Within r2SCAN+rVV10, one N2 molecule on free-standing pristine graphene (at the TS for diffusion through the layer) (remark: bonds of the sheet break open; the gas bonds to the opening on its way, and may stay there) is found to have a largest shift in position of a sheet atom of 1.17 angstrom, a distortion energy of the sheet of 13.83 eV and a magnetic moment from the integrated net spin density of 0.00 μB.